First-principles data

formula & case & method & remark & result \\
\hline
clean m-HfO$_2$(-111) & surface Hf atom (bonded to 6 O, and to N of the adsorbate; 0.8 Å below the adsorbate-free surface's top heavy atom) beside the adsorbed product of the step SiH(NMe2)3 → SiH(NMe2)2* + NMe2*, adsorbed at a surface density of 0.76 × 10¹⁴ per cm² & r²SCAN on r²SCAN+rVV10 geometries & the product may have lower forms & ground-state Bader charge of Hf 2.62 e; Hf Bader charge (core-hole state, incl. hole charge) 2.71 e \\
bare TiSi$_2$ (001) substrate (C54 phase) & Hf atom (bonded to 4 N, and to 2 Si of the surface) of intact adsorbed Hf(NEtMe)4, adsorbed at a surface density of 0.64 × 10¹⁴ per cm² & r²SCAN on r²SCAN+rVV10 geometries & the thin slab distorts; the surface is metastable, as it has a lower form & ground-state Bader charge of Hf 2.22 e; Hf Bader charge (core-hole state, incl. hole charge) 1.97 e; increase in the adsorbate's Bader electron population with the core hole (an overestimate of the charge transfer) 1.00 \\